Relaxed structures from a DFT study of the aqueous half-reaction [Fe(C3H4N2)(H2O)5]³⁺ + e⁻ ⇌ [Fe(C3H4N2)(H2O)5]²⁺; ligand, in any protonation state: pyrazole

They can include metastable forms and fragments. Learned potentials proposed many of the starting structures.

A dissolved species (3 C, 1 Fe, 14 H, 2 N and 5 O atoms, charge +3, sextet), relaxed in B3LYP-D4 in a continuum of water:
25
pbc="F F F"
Fe -0.018 -0.802 -0.27
C -0.901 1.783 1.132
C -0.432 3.067 1.406
C 0.844 3.12 0.831
N 1.077 1.929 0.264
N 0.031 1.095 0.433
H -1.845 1.31 1.391
H -0.942 3.859 1.948
H 1.586 3.914 0.79
O 0.839 -1.55 1.435
O -1.868 -1.196 0.489
O -0.87 -0.213 -2.043
O 0.087 -2.733 -1.031
O 1.861 -0.499 -1.076
H 1.904 1.612 -0.244
H 0.713 -1.097 2.287
H 0.79 -2.508 1.605
H -2.621 -1.328 -0.114
H -1.962 -1.83 1.223
H -1.274 -0.891 -2.614
H -1.449 0.569 -2.071
H -0.745 -3.215 -1.18
H 0.651 -2.894 -1.808
H 2.601 -1.034 -0.738
H 1.947 -0.468 -2.045

A dissolved species (3 C, 1 Fe, 16 H, 2 N and 6 O atoms, charge +3, sextet), relaxed in B3LYP-D4 in a continuum of water:
28
pbc="F F F"
Fe 0.362 -0.723 0.02
C -0.354 2.092 -0.967
C -1.18 3.167 -0.643
C -1.875 2.76 0.502
N -1.459 1.524 0.804
N -0.532 1.092 -0.074
H 0.355 1.976 -1.783
H -1.271 4.116 -1.164
H -2.626 3.262 1.11
O 0.607 -0.872 -2.096
O 2.235 0.292 -0.573
O -0.983 -1.082 1.675
O 1.457 -0.46 1.908
O -1.43 -1.821 -0.71
O 1.295 -2.551 0.112
H -1.751 0.909 1.566
H 1.212 -0.198 -2.45
H -0.18 -0.872 -2.666
H 2.492 1.037 -0.004
H 3 -0.31 -0.577
H -0.558 -1.374 2.499
H -1.656 -1.744 1.439
H 2.426 -0.498 1.832
H 1.264 0.379 2.362
H -1.23 -2.588 -1.273
H -2.058 -1.277 -1.218
H 1.314 -3.031 0.958
H 1.123 -3.205 -0.588

A dissolved species (3 C, 1 Fe, 14 H, 2 N and 5 O atoms, charge +3, sextet), relaxed in B3LYP-D4 in a continuum of water:
25
pbc="F F F"
Fe -0.079 0.23 0.82
C 1.261 0.322 -1.944
C 1.167 -0.279 -3.198
C 0.127 -1.21 -3.081
N -0.337 -1.135 -1.827
N 0.336 -0.21 -1.112
H 1.93 1.099 -1.585
H 1.768 -0.073 -4.08
H -0.303 -1.907 -3.797
O -1.418 1.693 0.283
O -0.547 0.619 2.805
O 1.399 1.623 0.949
O -1.591 -1.174 0.788
O 1.214 -1.196 1.533
H -1.093 -1.664 -1.391
H -1.854 1.668 -0.587
H -2.085 1.976 0.934
H -0.324 1.496 3.164
H -1.436 0.395 3.133
H 2.166 1.463 1.526
H 1.17 2.568 1.016
H -2.511 -0.865 0.864
H -1.501 -1.96 1.355
H 1.443 -1.967 0.985
H 1.097 -1.512 2.446

A dissolved species (3 C, 1 Fe, 14 H, 2 N and 5 O atoms, charge +3, sextet), relaxed in B3LYP-D4 in a continuum of water:
25
pbc="F F F"
Fe 0.819 0.203 0.124
C -1.891 0.469 -1.298
C -3.195 -0.015 -1.212
C -3.186 -0.901 -0.128
N -1.942 -0.914 0.367
N -1.132 -0.088 -0.326
H -1.449 1.179 -1.992
H -4.041 0.239 -1.846
H -3.971 -1.511 0.314
O 2.814 0.483 0.641
O 0.649 -1.133 1.687
O 0.385 1.746 1.403
O 1.09 1.53 -1.399
O 1.426 -1.329 -1.103
H -1.574 -1.444 1.159
H 3.441 0.721 -0.064
H 3.246 -0.197 1.187
H 0.776 -0.805 2.595
H 1.11 -1.987 1.619
H 1.054 2.008 2.06
H -0.485 1.794 1.838
H 1.641 1.271 -2.159
H 1.293 2.46 -1.191
H 0.818 -2.058 -1.32
H 2.304 -1.721 -0.953

A dissolved species (3 C, 1 Fe, 14 H, 2 N and 5 O atoms, charge +3, sextet), relaxed in B3LYP-D4 in a continuum of water:
25
pbc="F F F"
Fe 0.226 0.255 0.78
C -0.714 -1.312 -2.96
C -0.865 0.036 -3.308
C -0.578 0.746 -2.144
N -0.27 -0.115 -1.147
N -0.362 -1.355 -1.669
H -0.834 -2.226 -3.539
H -1.145 0.436 -4.279
H -0.572 1.817 -1.958
O 0.017 2.271 0.581
O -1.727 0.115 1.403
O 0.75 0.562 2.769
O 0.469 -1.772 1.084
O 2.223 0.424 0.349
H 2.6 -0.004 -0.44
H -1.904 -0.037 2.348
H 0.665 -0.182 3.391
H 0.797 2.849 0.662
H 1.364 -2.106 1.27
H 2.867 0.322 1.072
H -0.164 -2.169 -1.086
H 0.406 1.352 3.221
H -0.731 2.722 1.01
H -0.142 -2.226 1.691
H -2.376 -0.405 0.898

A dissolved species with 12 outer waters (3 C, 1 Fe, 38 H, 2 N and 17 O atoms, charge +3, sextet), relaxed in B3LYP-D4 in a continuum of water:
61
pbc="F F F"
Fe 0.325 -0.376 -0.162
C 1.177 -1.917 -2.759
C 0.633 -2.351 -3.975
C -0.704 -1.956 -3.932
N -0.897 -1.337 -2.757
N 0.233 -1.301 -2.028
H 2.189 -2.011 -2.372
H 1.139 -2.88 -4.778
H -1.518 -2.07 -4.646
O 0.388 0.452 1.696
O 0.527 1.431 -1.045
O -1.714 -0.205 -0.299
O 0.126 -2.215 0.776
O 2.352 -0.556 -0.164
H -1.745 -0.912 -2.382
H -0.446 0.523 2.236
H 0.901 1.301 1.82
H 0.437 1.504 -2.039
H 0.154 2.251 -0.616
H -2.286 -0.981 -0.039
H -2.121 0.63 0.083
H -0.255 -2.933 0.185
H -0.484 -2.182 1.567
H 2.702 -1.266 0.443
H 2.876 0.284 -0.015
O -0.366 3.512 0.355
H 0.383 3.449 0.994
H -0.336 4.405 -0.02
O -2.629 1.991 0.824
H -1.915 2.654 0.683
H -3.482 2.409 0.549
O 2.845 -2.655 1.4
H 3.078 -2.465 2.322
H 1.868 -2.737 1.393
O 1.757 2.723 1.872
H 2.542 2.471 1.32
H 2.102 3.014 2.729
O -1.729 -2.096 2.704
H -1.862 -1.149 2.951
H -1.689 -2.599 3.531
O 0.359 1.589 -3.688
H 0.853 0.848 -4.076
H -0.553 1.456 -3.993
O -1.158 -4.046 -0.64
H -2.01 -3.589 -0.462
H -1.044 -4.017 -1.603
O -3.117 -2.376 0.381
H -4.086 -2.355 0.396
H -2.822 -2.41 1.321
O 3.689 1.707 0.258
H 3.874 2.197 -0.559
H 4.571 1.537 0.682
O -1.925 0.611 3.02
H -2.354 1.181 2.331
H -1.954 1.107 3.852
O -4.996 3.138 0.079
H -5.304 2.852 -0.796
H -5.729 2.92 0.677
O 6.012 1.137 1.522
H 6.7 0.76 0.95
H 6.438 1.9 1.944

A dissolved species (3 C, 1 Fe, 14 H, 2 N and 5 O atoms, charge +2, quintet), relaxed in B3LYP-D4 in a continuum of water:
25
pbc="F F F"
Fe 0.445 -0.358 -0.694
C -1.343 1.012 2.904
C -1.543 2.2 2.207
C -0.998 1.964 0.933
N -0.503 0.721 0.857
N -0.724 0.162 2.062
H -1.591 0.716 3.921
H -2.015 3.108 2.573
H -0.94 2.628 0.072
O -1.405 -1.193 -1.415
O 0.399 1.283 -2.104
O 2.384 0.232 0.028
O 1.476 -1.504 -2.207
O 0.549 -2.095 0.712
H -2.21 -0.698 -1.191
H 1.403 -2.556 0.751
H 0.549 1.067 -3.039
H 1.467 -1.188 -3.125
H 3.135 -0.307 -0.272
H -0.107 -2.788 0.531
H -1.462 -1.366 -2.37
H 2.49 0.32 0.989
H -0.355 1.894 -2.095
H -0.415 -0.795 2.229
H 1.315 -2.46 -2.256

A dissolved species (3 C, 1 Fe, 12 H, 2 N and 4 O atoms, charge +2, quintet), relaxed in B3LYP-D4 in a continuum of water:
22
pbc="F F F"
Fe 0.329 -0.372 0.822
C -0.94 0.801 -3.011
C -1.471 1.901 -2.342
C -1.142 1.697 -0.993
N -0.459 0.549 -0.852
N -0.348 0.024 -2.087
H -0.941 0.52 -4.062
H -2.02 2.734 -2.774
H -1.359 2.312 -0.123
O -0.722 -1.673 2.056
O -0.154 1.226 2.15
O 0.905 -2.048 -0.407
O 2.348 -0.025 1.202
H 3.023 -0.703 1.038
H 0.463 1.434 2.87
H 0.326 -2.827 -0.455
H -0.865 -1.441 2.988
H 0.144 -0.861 -2.214
H -0.534 -2.626 2.031
H -1.044 1.278 2.535
H 2.649 0.495 1.965
H 1.81 -2.393 -0.336

A dissolved species (3 C, 1 Fe, 16 H, 2 N and 6 O atoms, charge +2, quintet), relaxed in B3LYP-D4 in a continuum of water:
28
pbc="F F F"
Fe -0.046 0.78 0.243
C -0.056 -2.96 -1.738
C -0.292 -3.481 -0.469
C -0.323 -2.36 0.379
N -0.119 -1.237 -0.325
N 0.04 -1.624 -1.603
H 0.047 -3.437 -2.711
H -0.423 -4.526 -0.198
H -0.481 -2.308 1.454
O -1.747 0.496 1.798
O -1.956 1.351 -0.741
O 0.857 0.242 2.324
O 2.21 0.82 -0.123
O 0.452 1.157 -2.095
O 0.252 2.812 0.871
H 0.206 -0.907 -2.313
H -1.206 0.2 2.549
H -2.337 -0.248 1.6
H -2.637 1.621 -0.105
H -1.923 2.063 -1.399
H 1.366 -0.584 2.313
H 1.473 0.912 2.66
H 2.678 1.414 0.486
H 2.628 -0.047 0.002
H 1.398 1.368 -2.043
H 0.053 1.861 -2.628
H 0.167 3.5 0.192
H -0.281 3.12 1.622

A dissolved species (3 C, 1 Fe, 14 H, 2 N and 5 O atoms, charge +2, quintet), relaxed in B3LYP-D4 in a continuum of water:
25
pbc="F F F"
Fe 0.212 0.126 0.876
C -0.451 -0.327 -3.288
C -0.696 -1.662 -2.982
C -0.531 -1.746 -1.588
N -0.209 -0.547 -1.081
N -0.166 0.296 -2.129
H -0.46 0.216 -4.232
H -0.957 -2.461 -3.671
H -0.628 -2.609 -0.932
O 0.247 -1.862 1.737
O 2.334 0.035 0.512
O 0.257 2.21 0.042
O 0.7 0.866 2.844
O -1.867 0.417 1.337
H 0.057 1.279 -1.966
H 0.204 -1.929 2.704
H -0.381 -2.521 1.401
H 2.885 0.607 1.071
H 2.627 0.197 -0.4
H 0.996 2.761 0.349
H -0.542 2.732 0.221
H 0.625 1.822 2.998
H 0.302 0.441 3.621
H -2.471 0.539 0.586
H -2.091 1.118 1.972

A dissolved species with 12 outer waters (3 C, 1 Fe, 38 H, 2 N and 17 O atoms, charge +2, quintet), relaxed in B3LYP-D4 in a continuum of water:
61
pbc="F F F"
Fe 0.008 -0.44 -0.681
C -1.318 0.261 -4.736
C -2.004 -0.93 -4.513
C -1.649 -1.302 -3.203
N -0.813 -0.402 -2.668
N -0.623 0.535 -3.615
H -1.274 0.921 -5.6
H -2.662 -1.453 -5.201
H -1.961 -2.168 -2.623
O 0.621 -2.472 -0.951
O 2.029 0.06 -1.43
O -0.268 1.681 -0.35
O 0.722 -0.662 1.433
O -1.992 -0.879 0.086
H 0.005 1.331 -3.428
H 1.52 -2.669 -0.572
H -0.019 -3.083 -0.527
H 2.636 0.202 -0.67
H 1.979 0.921 -1.896
H 0.328 2.06 0.349
H -1.185 2.008 -0.169
H 0.392 0.006 2.079
H 0.506 -1.539 1.838
H -2.702 -0.542 -0.519
H -2.177 -0.436 0.95
O 1.158 2.461 -2.551
H 1.437 3.373 -2.722
H 0.595 2.478 -1.744
O 3.179 0.4 1.041
H 2.412 -0.139 1.352
H 3.957 0.092 1.53
O -2.847 2.362 0.188
H -3.118 3.272 0.382
H -2.882 1.869 1.043
O -3.921 0.368 -1.391
H -3.664 0.453 -2.322
H -3.652 1.215 -0.968
O 0.082 -3.09 2.511
H -0.384 -3.06 3.36
H -0.582 -3.394 1.844
O -1.543 -3.552 0.404
H -1.924 -2.65 0.274
H -2.249 -4.19 0.225
O -2.538 0.654 2.282
H -3.16 0.428 2.989
H -1.695 0.923 2.722
O 2.333 5.196 0.97
H 2.595 5.681 1.769
H 3.1 5.268 0.379
O -0.068 1.333 3.179
H 0.51 1.971 2.693
H 0.265 1.29 4.088
O 1.519 2.621 1.437
H 1.859 3.536 1.287
H 2.275 2.003 1.328
O 3.103 -2.862 0.011
H 3 -3.326 0.88
H 3.403 -1.967 0.236
O 2.579 -4.214 2.326
H 1.672 -3.856 2.482
H 3.093 -3.955 3.106
